DFT results

GGA-PBE run on PtPdSi₂ (Pmn2₁), +1.5% [010] uniaxial strain finished: theoretical band gap = 0.00 eV
GGA-PBEsol run on RhPtO4 (Cmmm), +1.5% uniaxial strain along [010], other dimensions held finished: theoretical band gap = 0.00 eV
revPBE run on ordered Hf₀.₅Zr₀.₅SeTe, two-dimensional crystal, under an in-plane biaxial strain of +3.6% finished: theoretical band gap = 0.24 eV
r2SCAN+D3(BJ)-ATM run on wurtzite ZnO (P63mc), +1.6% uniaxial strain along [1-100] finished: theoretical band gap = 1.23 eV [lab value: unstrained ZnO (P63mc): band gap = 3.4 eV (298 K)]